First-principles data

the reaction N2* → 2 N* on Mo(110) precovered with 16.9 Si per nm², 1.12 nm² cell by RPBE//rev-vdW-DF2 (remark: not checked against measurements) => reaction energy for separately adsorbed reactants and products -0.86 eV